Computed values

crystal; system; theory; remark; result
hydroxylated α-cristobalite SiO2(101) (4.9 OH/nm², single silanols); "etch step (*O)3Zr(OH) + HF(g) → (*O)3ZrF + H2O(g) (HF replacing OH; Zr in place of the reacting Si atom), cell area 1.63 nm²"; RPBE//r²SCAN+rVV10; "not checked against measurements; a lower adsorbed state, with the proton already passed, may exist"; adsorption energy before reaction (negative if bound) -0.51 eV
(111) surface of silicon with every outermost atom terminated by a single fluorine atom; "etch step (*Si)2SiF2 + HCl(g) → (*Si)SiClF2 + *SiH (HCl breaking the Si-Si back bond; once the site has reacted with 1 F2), cell area 1.15 nm²"; r²SCAN+rVV10; "not checked against measurements; an adsorbed atom starts beneath the surface"; adsorption energy before reaction (negative if bound) -0.16 eV
clean, fully strained Si0.5Ge0.5(001)-2×1, lattice-matched in plane to Si (strain −2.0%); reaction PH3(g) → PH2* + H* (dissociative adsorption) at the two atoms of one dimer (bare Si and bare Si), 2.36 nm² supercell; HSE06-D3(BJ)//r²SCAN+rVV10; "not checked against measurements; one random arrangement of the alloy"; "adsorption energy before reaction (negative if bound) -1.50 eV; reaction energy (from the separated reactants to the product) -2.33 eV"
fluorine-terminated m-HfO2(-111) with a F surface density of 18.3 nm⁻²; etch step *HfF4 + HCl(g) → *HfF4-Cl + H (on 1 O) (HCl splitting its H-Cl bond), starting geometry around one Hf atom: Hf-O bonds of 1.96, 1.98, 2.22 Å, Hf-F bonds of 2.01, 2.05, 2.14, 2.34 Å, in a cell of 1.31 nm²; RPBE//r²SCAN+rVV10; "not checked against measurements; the surface is metastable, as it has a lower form"; "adsorption energy before reaction (negative if bound) 0.25 eV; reaction energy (from the separated reactants to the product) 1.95 eV"